A Zn atom (bonded to 4 O; 2.46 Å from the defect) at interstitial H (charge +1; as a hydroxyl; nearest metals Zn at 2.3 Å, Zn at 2.5 Å, Ga at 2.6 Å, Zn at 2.8 Å and Zn at 2.9 Å) in amorphous oxide of Ga and Zn in the atomic ratio 1:2 was studied in DFT (r2SCAN) (remark: such values missed their lab check; a learned potential made the glass), where its quadrupole coupling C_Q of ⁶⁷Zn equals 26.3 MHz and its field-gradient asymmetry η equals 0.78. A Zn atom (bonded to 4 O at 1.85 to 2.41 Å) in amorphous Ga-Zn oxide (Ga:Zn = 1:1) (defect-free, quenched sample 8) was studied in DFT (r2SCAN) (remark: such values missed their lab check; a learned potential made the glass), where its quadrupole coupling C_Q of ⁶⁷Zn equals 41.2 MHz and its field-gradient asymmetry η equals 0.72.